First-principles data

- Zn3S2Se [R3m]: Stillinger-Weber (force field) atomic volume 20.9 Å^3/atom
- RuIrNiAl₃ [P3m1], in the RuCoNiAl₃ lattice: DFT (PBEsol) average DOS within approximately ±0.2 eV of the Fermi level 0.411 states/eV per atom, intraband plasma frequency ω_p (isotropic average) 4.702 eV, bare in-plane plasma frequency ω_p,ab 4.695 eV, intraband plasma energy for polarisation parallel to the c axis 4.715 eV, product of resistivity and electron mean free path, averaged over directions 13.62 10⁻¹⁶ Ω m², ρ_0λ within the basal plane 13.26 10⁻¹⁶ Ω m²
- paramontroseite VO₂, -2% isotropic strain within the (001) plane: MACE-MPA-0 (machine-learned potential) lowest Γ-point phonon frequency excluding acoustic modes (imaginary reported as negative) 22.24 cm-1
- Ca₂AgIn [Fm3̄m]: HSE06 hybrid DFT average DOS within approximately ±0.2 eV of the Fermi level 0.514 states/eV per atom, average v_F 8.010 10⁵ m/s, polycrystalline shear modulus in the Voigt-Reuss-Hill approximation 18.57 GPa, Hill-averaged Young's modulus 47.55 GPa, C11 46.56 GPa, C12 30.89 GPa
- ZrTi2Ni3Si3 [P3m1], +3% biaxial strain in the (0001) plane, other dimensions held: DFT-LDA E_strained − E_unstrained 30.98 meV/atom, average in-plane stress (σ_xx + σ_yy)/2 (tensile > 0) 10.87 GPa
- Ti4Si3Pt [Cmmm]: PET-MAD-S 1.6 (machine-learned potential) B_0 158 GPa
- ordered Mg₀.₅Cd₀.₅S [I4₁/amd]: DFT-LDA theoretical bandgap 0.68 eV
- Ru₃CuAl₄ [Pmmm]: DFT (PBEsol) θ_D from the mean sound velocity 545.9 K
- CsC4N3 [P-1]: r2SCAN meta-GGA (remark: doubtful: two programs disagree under PBEsol) unit-cell edge length a 4.461 Å, average nearest-neighbor distance around Cs (CN = 7) 3.248 Å
- Rb₂CuBr₃Cl [Amm2]: HSE06 hybrid DFT (remark: not the ground state) magnetic moment 0.14 Bohr magnetons per atom
- Cs₂NaIrCl₆ [P3̄m1]: GW (G0W0 from HSE06) theoretical direct gap E_g,dir 5.157 eV
- ZrTiFeAl₃ [R3m]: AM05 (remark: doubtful: it includes the strain energy of another functional's geometry) excess enthalpy over a mechanical mixture of R3̄m Zr₂FeAl₃ and R3̄m Ti₂FeAl₃ 7.130 meV/atom